{"compound": "Sr2Co2O5", "space_group": "P4/mmm", "system": "neutral O vacancy (next to 2 Co), 36-atom cell", "method": "SCAN", "DOS within ~0.4 eV of EF [states/eV per atom]": 0.305, "spin polarization near the Fermi level [%]": -71.94, "net spin magnetisation per cell [Bohr magnetons]": 21.37, "maximum spin magnetic moment on a single atom [Bohr magnetons]": 2.637}